DFT results

Ga1 Sb2 Ti5 (I4/mcm) by GGA-PBEsol => cell volume per atom 17 Å³/atom
Ge1 Hg1 Na2 S4 (Fmm2) by r²SCAN => cell volume per atom 25 Å³/atom